First-principles data

Q: What does DFT-PBEsol give for substitutional sulfur on the oxygen site in α-gallia (zero net charge)?
A: The distance from S to Ga (the 2 nearest Ga) is 2.17 Å, the stretching force constant between S and Ga (the 2 nearest Ga) is 11.8 eV/Å², the distance from S to Ga (the 3rd to 4th nearest Ga) is 2.26 Å and the stretching force constant between S and Ga (the 3rd to 4th nearest Ga) is 7.7 eV/Å².